DFT results

Task: estimate the optB88-vdW//r²SCAN+rVV10 result for the reaction [C2H5O]* + Hf(OtBu)4 → OtBu* + [C2H5O]Hf(OtBu)3 (Hf(OtBu)4 = tetrakis(tert-butoxo)hafnium) at a full inhibitor layer of ethanol (bound by EtOH → C2H5O* + ½ H2; 4.7 per nm²), less one molecule per cell, on clean (111) surface of copper (1.48 nm² cell) (remark: not checked against measurements; from a constrained structure, not a true saddle).
Answer: transition-state energy (relative to the separated reactants) -0.10 eV and activation barrier (from the adsorbed state) 1.15 eV

Q: What does rev-vdW-DF2//r²SCAN+rVV10 give for the reaction O-H* + Ru(EtCp)2 → O-Ru(EtCp)* + EtCpH (Ru(EtCp)2 = bis(ethylcyclopentadienyl)ruthenium) at a full inhibitor layer of 2,2,6,6-tetramethyl-3,5-heptanedione (enol) (bound by Hthd + OH* → C11H19O2* + H2O; 1.4 per nm²) on amorphous SiO2 with 4.1 OH per nm² (1.45 nm² cell) (remark: not checked against measurements; one patch of a glass that a learned potential made; the reference layer relaxed to a lower form; the slab has a lower form)?
A: The transition-state energy (relative to the separated reactants) is 2.36 eV, the activation barrier (from the adsorbed state) is 3.12 eV, the reaction energy (from the separated reactants to the adsorbed products) is 1.74 eV and the reaction energy (from the separated reactants to the separated products) is 3.02 eV.

Task: estimate the ωB97M-V//r²SCAN+rVV10 result for the reaction O-H* + MoO2Cl2 → O-MoO2Cl* + HCl at a full inhibitor layer of butanethiol (bound by BuSH + OH* → C4H9S* + H2O; 2.7 per nm²) on a-TiO₂ slab with 4.1 surface OH per nm² (1.46 nm² cell) (remark: not checked against measurements; an unconfirmed saddle; one patch of a glass that a learned potential made).
Answer: transition-state energy (relative to the separated reactants) -0.57 eV, activation barrier (from the adsorbed state) 0.80 eV and shift of the transition-state energy by the inhibitor (inhibited less uninhibited surface, each at its best site) 0.21 eV

Q: What does optB88-vdW//r²SCAN+rVV10 give for the reaction RuCp2 → Ru(C5H5)* + C5H5* (RuCp2 = bis(cyclopentadienyl)ruthenium) on clean (110) surface of molybdenum (1.12 nm² cell) (remark: r2SCAN+rVV10 missed its lab check on barriers; a higher saddle may lie on the way; crowded by its periodic images)?
A: The transition-state energy (relative to the separated reactants) is -2.50 eV.

Task: estimate the optB88-vdW//r²SCAN+rVV10 result for the reaction Hf(NMe2)4 → Hf(NMe2)3* + NMe2* (Hf(NMe2)4 = tetrakis(dimethylamido)hafnium) at a full inhibitor layer of aniline (bound by aniline → C6H6N* + ½ H2; 1.9 per nm²) on clean (0001) surface of ruthenium (1.57 nm² cell) (remark: not checked against measurements; from a constrained structure, not a true saddle).
Answer: transition-state energy (relative to the separated reactants) 0.36 eV, activation barrier (from the adsorbed state) 1.56 eV and shift of the transition-state energy by the inhibitor (inhibited less uninhibited surface, each at its best site) 2.92 eV

Task: estimate the HSE06-D3(BJ)//r²SCAN+rVV10 result for the reaction N-H* + MoO2Cl2 → N-MoO2Cl* + HCl at a full inhibitor layer of CF3COOH (bound by CF3COOH + NH2* → C2O2F3* + NH3; 3.4 per nm²), less one molecule per cell, on amorphous Si3N4 with 4.3 NH2 and 4.3 NH per nm² (1.16 nm² cell) (remark: not checked against measurements; its edge-sharing tetrahedra may be unusually reactive; one patch of a glass that a learned potential made; the slab has a lower form).
Answer: transition-state energy (relative to the separated reactants) 0.00 eV, activation barrier (from the adsorbed state) 1.02 eV, reaction energy (from the separated reactants to the adsorbed products) -0.02 eV and reaction energy (from the separated reactants to the separated products) 0.06 eV

Q: What does PBE0-D3(BJ) on r²SCAN+rVV10 geometries give for the reaction Si-O + HCl → Si-Cl + H-O of one molecule with one Si-O bond in organosilicate glass (SiCOH) with 25% of its bridges as Si-CH₂-Si (Si₃₂C₁₆O₄₈H₃₂ model) (at one 1.63 Å bond picked as typical, with the attacked Si bonded to 3 O and 1 C, and the leaving O to 2 Si at an angle of 140° to the bond) (remark: barely checked against measurements; the glass is a bond-switching model; probably about 0.2 eV too low, to judge by coupled cluster on molecules; the attacked bond doesn't fully break)?
A: The transition-state energy (relative to the free gas and the empty glass) is 1.45 eV and the activation barrier (from the molecule's lowest state beside the bond) is 1.79 eV.

Q: What does rev-vdW-DF2 on r²SCAN+rVV10 geometries give for the reaction Si-C + H2O → Si-OH + H-C of one molecule with one Si-C bond in amorphous SiOCN with 11 at.% H (Si₄₀O₄₀N₁₈C₁₀H₁₄ model) (at one 1.86 Å bond picked as typical, with the attacked Si bonded to 2 O, 1 N and 1 C, and the leaving C to 2 H and 2 Si at angles of 109°, 110° and 112° to the bond) (remark: barely checked against measurements; the glass is a bond-switching model; probably about 0.2 eV too low, to judge by coupled cluster on molecules)?
A: The transition-state energy (relative to the free gas and the empty glass) is 1.61 eV and the activation barrier (from the molecule's lowest state beside the bond) is 2.34 eV.